Calculated properties

hexagonal Hf3SrAs4 [P63/mmc], neutral missing arsenic atom (next to 3 Hf and 3 Sr), 48-atom cell, chemical potentials of the pure elements by rev-vdW-DF2 (remark: doubtful: it includes the strain energy of another functional's geometry) -> E_f 3.13 eV
HfTiV2N4 [R3m], (11-20) surface, 7.5 Å film by r²SCAN+SOC -> computed band-gap energy 0.00 eV
WMo3Se3Te5 [P1], Sb substituting for Te (site 2 of 5), 1 in 10 by DFT (r2SCAN) (remark: doubtful: it includes the strain energy of another functional's geometry) -> substitution energy 1.17 eV
MgAuCu2 [I4/mmm], Pd substituting for Au, 11.1% Pd by DFT (r2SCAN) -> a 3.843 Å, unit-cell edge length c 7.743 Å, ⟨dNN⟩ (dopant site, 12-fold coordination) 2.697 Å, volumetric strain based on volume per atom -0.484 %
monoclinic Bi2In3SbS6 [Cm] by r²SCAN+rVV10 -> effective mass of electrons 0.55 m_0
monoclinic Sc3SbSe2 [C2/c], tellurium-on-selenium substitution (site 1 of 2), site fraction 1/12 by r²SCAN+SOC -> DOS within ~0.4 eV of EF 0.553 states/eV per atom
triclinic FeMgPO5 [P1] by DFT-LDA -> largest atomic spin magnetic moment 3.918 μ_B
stannite ZnCu2GeS4 [I-42m], boron-on-copper substitution, site fraction 1/8 by hybrid DFT (HSE06) (remark: doubtful) -> computed maximum bandgap in the neighbourhood of the Fermi energy 1.040 eV [measured: undoped ZnCu2GeS4 (stannite, I-42m): band gap 2.25 eV (300 K, direct)]
(110)-oriented tetragonal CuNi5 surface [P4/mmm], 6.9 Å thick film by hybrid DFT (HSE06) (remark: doubtful: the cells may be in different spin or electronic states, so their differences needn't come from the stated change) -> DOS within ~0.2 eV of EF 0.163 states/eV per atom, degree of spin polarisation around EF 15.57 %, largest atomic spin magnetic moment 1.025 μ_B
monoclinic CdPb4Se2STe2 [Cm] by SevenNet-0 (machine-learned potential) -> V/N 29.9 Å^3/atom
(100)-oriented orthorhombic AlPd2Ba surface [Pmmn], 6.5 Å thick film by DFT (PBEsol) -> DOS within ~0.2 eV of EF 0.491 states/eV per atom
Rb2LiCoCl6 [P-3m1], (11-20) surface, 6.8 Å film by vdW-DF3-opt2 (remark: doubtful: it includes the strain energy of another functional's geometry) -> surface energy γ 0.26 J/m²